DFT results

[HSE06 hybrid DFT] Rb3NbSe3Te (No. 160), neutral Te(Se), periodic cell with 32 atoms: average nearest-neighbor outward relaxation at the defect site = 0.074 Å, greatest distance moved by any host atom = 0.260 Å